an isolated pair of neutral Ti and Te atoms, lowest electronic state found, spin-unrestricted by scalar-relativistic r2SCAN (remark: spin-contaminated, so the true ground state's may differ) => net unpaired electron count at an internuclear distance of 0.4 Å 0.00
isolated neutral As–In diatomic system, lowest electronic state found, spin-unrestricted by scalar-relativistic LDA (remark: unlike r2SCAN's) => net unpaired electron count at an internuclear distance of 0.4 Å 2, net unpaired electron count at an internuclear distance of 0.5 Å 0.00, net unpaired electron count at an internuclear distance of 2 Å 0.00